Zn vacancy with added 2 H near the interface of amorphous HfO2 on amorphous InGaZn4O7, 2.2 Å into the a-InGaZn4O7 from interface 1 by r²SCAN (remark: one site in one model; a metastable level in HSE06; the glass itself may hold the carrier; the passivant doesn't stay bonded at the defect; the defect moves or rebonds away from this site; includes a wider rearrangement of the stack; the same calculation in HSE06 missed its lab check) → +3/+2 CTL referenced to the VBM of amorphous InGaZn4O7 0.62 eV, +2/0 CTL referenced to the VBM of amorphous InGaZn4O7 0.43 eV
H_i near the a-Al2O3/a-InGaZn4O7 interface, depth of 4.0 Å in amorphous Al2O3 from interface 1, 1 O neighbor(s) in charge state +1, 2 Al neighbor(s) in charge state -1 by HISS (remark: one site in one model; one charge is only metastable; the same calculation in HSE06 missed its lab check) → +1/-1 CTL referenced to the VBM of amorphous InGaZn4O7 4.35 eV